SbPbO₂ (space group P6₃/mmc, hexagonal); MACE-MPA-0 (machine-learned potential); formation energy -0.91 eV per atom
ScNbN2I2 (space group P-6m2), -1.5% uniaxial strain along [0001], other dimensions held; PBE+D3(BJ); density of states within about 0.2 eV of the Fermi level 0.581 states/eV per atom; energy relative to the unstrained cell 1.019 meV/atom; uniaxial stress, positive in tension -1.072 GPa
MgCd3S2Se2 (space group Amm2), +1.2% biaxial strain in the (010) plane; HSE06; computed smallest direct gap 2.138 eV
BaNiO3-type barium titanium sulfide, at 4.5 GPa; PBE; lattice constant a 6.583 Å; lattice constant c 5.698 Å; density 4.370 g/cm³; mean distance to the nearest neighbour 2.586 Å; shortest distance from S to its first shell of neighbours 2.409 Å; longest distance from S to its first shell of neighbours 2.409 Å; vs experiment: BaTiS3 (2H-BaNiO3 type, P63/mmc) at ambient pressure: a = 6.743, c = 5.832 Å